RPBE ΔSCF on r2SCAN+rVV10 geometries gives a surface Ni atom (bonded to 4 Si, and to O of the adsorbate; 0.1 Å above the adsorbate-free surface's top heavy atom) beside intact adsorbed acetic acid on bare Pnma-NiSi(010) (shortest cell edge along b) (at a coverage of 0.89/nm²) (remark: its lab check passed, but had no case like this; the thin slab distorts; the surface is metastable, as it has a lower form; at best metastable, as a reacted form is lower) a core-level Ni 2p3/2 binding-energy shift (relative to the substrate's own line) of -0.94 eV.